Computed values

## In2VTe4 (#164)
r2SCAN+rVV10 results
remark: the magnetic order is undecided
total magnetic moment per atom: 0.00 μB per atom

## Ba5Zr2P3 (Imma)
r2SCAN meta-GGA results
remark: the magnetic order is undecided
total magnetic moment per atom: 0.00 μB per atom

## TiVSi4 (#181)
the RPA on the volume (on r2SCAN's orbitals) results
volume in the random-phase approximation: 13.45 Å³/atom

## rhombohedral bismuth (#166)
r2SCAN+rVV10 results
ρ_calc: 9.74 g/cm3
formation energy ΔE_cp relative to the most competing phases: 0 meV per atom
E_coh: 2.52 eV atom⁻¹
D(E_F): 0.08 per eV per atom
measured: density 9.8 g/cm³ (rhombohedral, 298 K), cohesive energy 209.2 kJ/mol (atomization enthalpy at 298 K)

## CoNi2Zn (#225), double counting: fixed, kelvin: 300
PBEsol+DMFT at 300 K with a fixed double counting results
magnetic-ion PDOS normalized to the total DOS at the poorer DMFT gap edge (0 when the gap is absent or determined by a wide band): 0.00 %

## monoclinic tungsten dioxide (#14)
r2SCAN+U results
ρ_calc: 10.56 g/cm3
measured: density 10.8 g/cm³ (monoclinic, 298 K)

## RbLi(NO3)2 (210) (#19)
r2SCAN meta-GGA results
specific surface energy: 0.21 J m⁻²

## arsenic pentasulfide (As2S5) (#43)
r2SCAN+rVV10 results
total magnetic moment per atom: 0.00 μB per atom